Computed values

Formula & Space group & Functional & Width of hyperbolic range [eV] & Mean interband ε2 from 800 to 2500 nm \\
\hline
Mg-Rh-Sn compound Mg8RhSn2 & Immm, orthorhombic & DFT (r2SCAN) & 0.00 & 26 \\
barium platinum silicide (BaPt6Si4) & P1, triclinic & DFT (r2SCAN) & 0.00 & 40 \\
Ca2AgGe & P4/mmm & DFT (r2SCAN) & 0.18 & 31 \\
Y2NiSn6 & Cmmm & DFT (r2SCAN) & 0.00 & 38 \\
ordered Ta0.1Nb0.9 & P4/mmm, tetragonal & DFT (r2SCAN) & 0.00 & 9.2 \\
copper gold aluminum antimonide (Cu2Au4AlSb) & R-3m, rhombohedral & DFT (r2SCAN) & 0.00 & 52 \\
Ni-Cu-Ga compound NiCuGa & Cm, monoclinic & DFT (r2SCAN) & 0.00 & 19 \\
Y3Ir2In & P4/mmm & DFT (r2SCAN) & 0.00 & 32 \\